First-principles data

MACE-MPA-0 (machine-learned potential) run on In3Se4 in C2/m, (010) surface, 9.9 Å film finished: surface energy γ = 0.20 J m⁻²
HSE06 run on Mg4ScZn5 in P4/mmm, #123, (101) slab, 12.8 Å film (remark: doubtful: it includes the strain energy of another functional's geometry) finished: surface energy γ = 1.05 J m⁻²